Computed values

r²SCAN+rVV10 gives the tin telluride SnTe₅ (P2/m, No. 10) a magnetic moment of 0.0 μB/atom.
r²SCANh predicts that wolframite indium orthotantalate has a theoretical band gap of 5.2 eV.
r²SCAN+rVV10 predicts that the vanadium molybdenum oxide V₂Mo₃O₁₂ (P2₁/c, No. 14) has a bulk modulus of 20 GPa.
DFT (r2SCAN) predicts that SrLaTiN3 (C2/c) has a volume of 17 Å³/atom.
r²SCAN+rVV10 predicts that Hg2PdAu2F18 (P-3) has a theoretical band gap of 2.1 eV.
DFT (r2SCAN) predicts that Cs₂Rb₂NaSnWO₃F₉ (R3m, No. 160) has a volume of 18 Å³/atom.
hybrid DFT (HSE06) gives the lanthanum bismuth oxide La₄Bi₂O₉ (P1, No. 1) a theoretical least direct gap of 3.83 eV.
r²SCAN+rVV10 predicts that the magnesium vanadium sulfide Mg₃VS₄ (P-3m1, No. 164) has a shear modulus of 60 GPa and a Young's modulus of 145 GPa.
the RPA on the rivals' mixture (on r²SCAN's orbitals) predicts that CuMg(OH)3 (P212121) has an energy above the rivals' mixture by the RPA of 36 meV per atom.
hybrid DFT (HSE06) gives the strontium iridium oxide Sr₅Ir₂O₉ (P321, No. 150) a theoretical least direct gap of 1.47 eV.
r²SCAN, against HSE06's band edges predicts that the H interstitial (Hᵢ) in chalcopyrite copper indium ditelluride has a defect's donor level, below the conduction-band bottom of 0.35 eV, a defect's acceptor level, above the valence-band top of 0.62 eV, a defect's deepest level, from the nearer band edge of 0.35 eV and a formation energy of interstitial H⁺ at the valence-band top of 1.37 eV.
DFT (r2SCAN) predicts that κ-Co₃AlC has a volume of 10 Å³/atom.
DFT (r2SCAN) predicts that the H interstitial (Hᵢ) in cobalt nickel boride CoNi₂B₃ (Cmcm, No. 63) has a binding energy of one added H atom of -1.35 eV, a volume that one added H atom takes up of 2.6 Å³ and a change of the cell's net moment with one H atom added of 0.00 μB.
r²SCAN+rVV10 predicts that Al₃AsSe₃ (Cmc2₁, No. 36) has a formation energy of -0.9 eV/atom.
DFT (r2SCAN) gives Ca₂PtAsTe (P6₃/mmc, No. 194) a theoretical band gap of 0.0 eV.
DFT (r2SCAN) predicts that ZnNi6O8 (Fm-3m) has a largest atomic moment of 0.30 μB, a magnetisation of 0.14 T, a size of the spin polarisation at Fermi level of 100 % and a lead of parallel spins over the best other order of 11 meV per magnetic atom.